First-principles data

We ran PBEsol on HSE06 geometries on interstitial H (charge -1; 3.2 Å into the amorphous Al2O3 from the interface at the N face (000-1) of GaN; nearest its centre are H at 0.0 Å, Al at 1.7 Å and Al at 1.8 Å) in a stack of Al2O3-on-GaN heterostructure with (0001) substrate orientation (remark: atoms' shifts narrowly missed their lab check; one small model of the interface; the glass has partly ordered; includes a wider rearrangement of the stack) and found that its defect-induced initial-state ΔEB(Al 2p) for one atom at a distance of 1.7 Å from the defect center is -0.68 eV, its defect-induced initial-state ΔEB(Al 2p) for one atom at a distance of 1.8 Å from the defect center is -0.39 eV, its defect-induced initial-state ΔEB(O 1s) for one atom at a distance of 2.2 Å from the defect center is -0.50 eV, its defect-induced ΔEB(O 1s) (initial state, averaged over 2 atoms 2.4 Å from the defect center) is -0.49 eV, its defect-induced initial-state ΔEB(Al 2p) for one atom at a distance of 2.4 Å from the defect center is -0.43 eV and its initial-state O 1s binding-energy shift caused by the defect (one atom 2.6 Å from the defect's centre, the 4th highest in value of 4 sorts there) is -0.78 eV.
When interstitial H (charge +1; 4.0 Å into the amorphous Al2O3 from the interface at the Si face (0001) of 4H-SiC; nearest its centre are H at 0.0 Å, O at 1.0 Å and O at 2.2 Å) in a stack of Al2O3/4H-SiC(0001) is calculated with PBEsol on HSE06 geometries (remark: atoms' shifts narrowly missed their lab check; one small model of the interface), the defect-induced initial-state ΔEB(Al 2p) for one atom at a distance of 3.1 Å from the defect center is 0.31 eV, the defect-induced initial-state ΔEB(O 1s) for one atom at a distance of 3.1 Å from the defect center is 0.52 eV and the defect-induced initial-state ΔEB(O 1s) for one atom at a distance of 3.2 Å from the defect center is 0.44 eV.
We ran PBEsol on r2SCAN geometries on F on C's site (2.1 Å into the electrode from the electrode's outer plane; nearest its centre are F at 0.0 Å, Ti at 2.1 Å and Ti at 2.1 Å) in a stack of Ti3AlC–monoclinic HfO2–Ti3AlC junction with all three layers (001)-oriented (remark: atoms' shifts narrowly missed their lab check; one small model of the interface; includes a wider rearrangement of the stack; the stack's own moments are left out) and found that its defect-induced ΔEB(Al 2p) (initial state, one atom 3.5 Å from the defect center, highest of 3 distinct values there) is 0.11 eV, its defect-induced initial-state ΔEB(Al 2p) for one atom at a distance of 3.6 Å from the defect center is 0.01 eV, its defect-induced initial-state ΔEB(Al 2p) for one atom at a distance of 3.7 Å from the defect center is 0.00 eV, its defect-induced initial-state ΔEB(C 1s) for one atom at a distance of 4.0 Å from the defect center is 0.04 eV and its defect-induced initial-state ΔEB(C 1s) for one atom at a distance of 4.1 Å from the defect center is 0.06 eV.